Calculated properties

crystal  symmetry  system  functional  remark  result
InScZnO4  R3m  (11-20) surface, 6.8 Å film  PW91  doubtful: it includes the strain energy of another functional's geometry  E_surf 1.1 J/m^2
rutile-type vanadium(II) fluoride (001) surface  -  6.6 Å film  GGA-PBE  -  E_surf 0.9 J/m^2
zinc-blende AlAs  F-43m  (110) surface, 6.1 Å film  r²SCAN  -  mean NN distance 2.436 angstrom; distance between the top and bottom atomic planes of the slab 4.435 angstrom; minimum atomic pair distance r_min 2.419 angstrom
rhombohedral boron carbide  -  neutral boron vacancy (VB) (next to 6 B), 60-atom cell, C-rich  r²SCAN  -  defect formation enthalpy ΔHf 5.4 eV